A sheet of ReSTe [R3m] (1 layer) was studied in PET-MAD-S 1.6 (machine-learned potential) (remark: doubtful: it includes the strain energy of another functional's geometry), where its formation energy equals 0.08 eV per atom.
A (100) slab of epsilon-Cu3Sn [No. 59] (4.3 Å thick film) was studied in DFT-r2SCAN, where its work function equals 4.60 eV.
A film, in (10-10) orientation, of ZnS (thickness ≈ 13 Å, Te substituted for the outermost S) was studied in HSE06@PBE, where its ionization energy equals 4.94 eV.
Within PET-OMAD-S (machine-learned potential), a (11-20) slab of HfNiSi4 [No. 166] (5.5 Å thick film) is found to have a surface energy of 1.65 J/m².
Within PBE+D3(BJ), O1-NiO2 [No. 164] (remark: doubtful) is found to have a lattice constant c of 4.391 Å.
Within DFT-PBE, ZrAl3 [No. 12] is found to have a lattice constant a of 5.679 Å, a lattice constant b of 5.679 Å and a lattice constant c of 9.117 Å.
Within DFT-PBE, a (11-20) film of AuAg (about 9 Å thick ({110} on the underlying cubic axes), with Mg for the outermost Ag) is found to have a density of states within about 0.2 eV of the Fermi level of 0.306 states/eV per atom.
Li4PH [No. 88] was studied in DFT-PBEsol, where its hole mass (harmonic mean over directions) equals 1.269 m_e, its shear modulus (Hill average) equals 13.74 GPa, its Young's modulus (Hill average) equals 35.92 GPa, its elastic constant C11 equals 42.09 GPa, its elastic constant C12 equals 23.60 GPa and its elastic constant C13 equals 19.01 GPa.
Experiment gives V (bcc, Im-3m) a mean surface energy of 2.5 J/m². Within EAM (force field), a (110) slab of bcc V (8.5 Å thick film) is found to have a surface energy of 2.12 J/m².
A (11-20) slab of RbLuOS [No. 160] (3.7 Å thick film) was studied in DFT-PBE, where its surface energy equals 0.23 J/m².
A (11-20) slab of CdGeP2 [No. 160] (6.0 Å thick film) was studied in DFT-PBEsol, where its surface energy equals 0.52 J/m².
Mg2GeSiN4 [Pc] was studied in SevenNet-0 (machine-learned potential), where its formation energy equals -0.92 eV per atom.
ordered Cd0.25Hg0.75Te [No. 221] was studied in PET-OMat-S (machine-learned potential), where its bulk modulus equals 49 GPa.
Within DFT-r2SCAN, the (11-20) surface of CuPt-ordered GaAlAs2 [R3m] (10.1 Å film) is found to have an electron affinity of 4.29 eV.
Within DFT-PBEsol, a neutral vacant tin site (VSn) (site 3 of 4) in CaPbSn2 [No. 10] (24-site supercell) is found to have a density of states within about 0.4 eV of the Fermi level of 0.492 states/eV per atom.
The (11-20) surface of Sr2OS [R-3m] (4.0 Å film) was studied in DFT-PBE, where its ionization energy equals 4.27 eV.
Within DFT-r2SCAN, a neutral Al vacancy (5-fold site) in SrAl4 [I4/mmm] (25-atom cell, Sr-rich) is found to have a formation energy of 0.77 eV.
Within DFT-PBE, a (11-20) slab of ordered InP0.5As0.5 [No. 166] (7.8 Å thick film) (remark: doubtful: the k-mesh, or the interpolation on it, may be too coarse) is found to have a density of states within about 0.2 eV of the Fermi level of 0.447 states/eV per atom.
Ga2Al2As3Bi [No. 6] was studied in DFT-PBE, where its formation energy equals -0.24 eV per atom.
A (010) slab of ordered Ga0.8Al0.2As [No. 8] (4.0 Å thick film) was studied in DFT-r2SCAN, where its electron affinity equals 3.64 eV.
Within SevenNet-0 (machine-learned potential), the (100) surface of KAg2AsO4 [I-42m] (14.7 Å film) is found to have a surface energy of 0.25 J/m².
A neutral vacant sulfur site (VS) (site 3 of 7) in ordered W0.5Mo0.5S1.75Se0.25 [No. 6] (relative to the pure elements, supercell of 24 atoms) was studied in PET-OMat-S+D3(BJ) (machine-learned potential), where its formation energy equals 3.50 eV.
As measured, SnF2 (monoclinic, C2/c) has a formation enthalpy of -649 kJ/mol. gamma-SnF2 was studied in DFT-PBEsol, where its formation energy equals -2.26 eV per atom.
O substituting for N (next to 2 Mo and 4 Ta) in TaMoN2 [Pmm2] (25% O) was studied in DFT-r2SCAN, where its density of states within about 0.4 eV of the Fermi level equals 0.485 states/eV per atom.